Simulation summary

Q: What does r2SCAN+SOC give for the Ba_{La} defect in lanthanum silver fluoride La₂AgF₈ (space group C2/m, No. 12) (substituted fraction x = 1/6)?
A: The density of states within about 0.4 eV of the Fermi energy is 0.215 states/eV per atom.

Q: What does HSE give for the neutral V_{Hf} defect in hafnium zirconium molybdenum nitride HfZr₂MoN₄ (space group P3m1, No. 156) (32-atom supercell, elemental reference states) (remark: doubtful: it includes the strain energy of another functional's geometry)?
A: The formation energy E_f is 1.8 eV.

Q: What does GGA-PBEsol give for the strontium cobalt oxide SrCo₄O₈ (space group R3̄m, No. 166)?
A: The density of states within about 0.4 eV of the Fermi energy is 0.748 states/eV per atom, the spin polarization near the Fermi level is -47.55 % and the max. atomic spin moment ms is 0.410 μ_B.

Task: estimate the HSE result for Bi substituting for Cu in CuBS2 (space group I-42d) (1 in 8) (remark: doubtful: it includes the strain energy of another functional's geometry).
Answer: substitution energy E_sub 6.2 eV